According to LAK on r2SCAN geometries, an O atom (bonded to 2 In and 2 Zn; 3.28 Å from the defect) at interstitial H (charge +1; as a hydroxyl; nearest metals Zn at 2.4 Å, In at 2.5 Å, Zn at 2.8 Å, Zn at 2.9 Å and Ga at 3.2 Å) in low-density a-InGaZnO4 (ρ = 4.75 g/cm³) (remark: such values missed their lab check; a learned potential made the glass; includes a lasting rearrangement of the glass) has a nuclear quadrupole coupling constant C_Q of ¹⁷O of 1.83 MHz.